Computed values

EAM (force field) gives an Al₂Ta₃(100) slab in P4/mbm (film 10.4 angstroms in thickness) a surface energy σ of 1.11 J/m^2.
r²SCAN+D3(BJ)-ATM predicts that the (010) surface of InGa4NAs4 in Cm (7.8 Å film) has a surface energy σ of 0.63 J/m^2.
r²SCAN+SOC predicts that a La₂SrS₂F₄(100) slab in I4/mmm (film 6.0 angstroms in thickness) has a surface energy σ of 0.97 J/m^2.
HSE12s predicts that an Ir₂TaZr(110) slab in P4/mmm (film 8.4 angstroms in thickness) (remark: doubtful: it includes the strain energy of another functional's geometry) has a surface energy σ of 2.57 J/m^2.
PET-OMat-S (machine-learned potential) gives the (001) surface of Ta2Pt4Ni3 in C2/m (15.1 Å film) a surface energy σ of 2.20 J/m^2.
HSE predicts that a LiGeBiTe₃(112̄0) slab in P3m1 (film 4.3 angstroms in thickness) has a surface energy σ of 0.15 J/m^2.
SevenNet-0 (machine-learned potential) predicts that a Mo₂ZrB₄(010) slab in Immm (film 8.2 angstroms in thickness) has a surface energy σ of 2.72 J/m^2.
HISS predicts that a SnPb₃Se₃Te(110) slab in P4mm (film 12.6 angstroms in thickness) (remark: doubtful: it includes the strain energy of another functional's geometry) has a surface energy σ of 0.14 J/m^2.
r²SCAN gives a Zn₃PdY₃Ge₂(101̄0) slab in P6̄2m (film 17.8 angstroms in thickness) a surface energy σ of 1.41 J/m^2.
PBEsol+SOC gives a UBaTe₄(100) slab in C2/m (film 6.1 angstroms in thickness) a surface energy σ of 0.43 J/m^2.
HISS predicts that the (11-20) surface of GaAl4N2As3 in R3m (3.7 Å film) (remark: doubtful: it includes the strain energy of another functional's geometry) has a surface energy σ of 0.13 J/m^2.
GGA-PBEsol gives a Pb₃Se₂Te(110) slab in P2/m (film 7.6 angstroms in thickness) a surface energy σ of 0.41 J/m^2.
EAM (force field) gives the (100) surface of Pd4Cu5 in I4/mmm (8.0 Å film) a surface energy σ of 1.85 J/m^2.
r²SCAN predicts that a GaAg₂SrGe(100) slab in I4mm (film 9.0 angstroms in thickness) (remark: doubtful: it includes the strain energy of another functional's geometry) has a surface energy σ of 0.92 J/m^2.
DFT-LDA predicts that a ZnPt₃Ti₂(100) slab in C2/m (film 8.2 angstroms in thickness) (remark: doubtful: it includes the strain energy of another functional's geometry) has a surface energy σ of 2.47 J/m^2.
MACE-MPA-0 (machine-learned potential) gives a SnInY(112̄0) slab in P3m1 (film 9.1 angstroms in thickness) a surface energy σ of 0.51 J/m^2.